First-principles data

r2SCAN+rVV10 predicts that C17H12Cl2FeO (space group P-1) has a volume of 10.1 Å³ per atom.
r2SCAN meta-GGA predicts that La2Pt4AuSn3 (space group P-4m2) has a volume of 22.4 Å³ per atom.
r2SCAN meta-GGA predicts that Co2AuS4 (space group Fd-3m) has a field gradient Vzz (Co) of -1.26 ×10²¹ V/m², a field gradient's asymmetry (Co) of 0.00, a quadrupole coupling size (Co) of 12.8 MHz, a highest NQR line (Co) of 2.74 MHz, a field gradient Vzz (Au) of 0.00 ×10²¹ V/m² and a field gradient Vzz (S) of 4.19 ×10²¹ V/m².
r2SCAN+rVV10 gives C8H5F2N3S (space group P2_1/c) an electrons per atom (filled shells, S 3p) of 3.9, a band centre from the valence band top (filled shells, S 3p) of -3.75 eV, an electrons per atom (filled shells, F 2p) of 5.3 and a band centre from the valence band top (filled shells, F 2p) of -6.49 eV.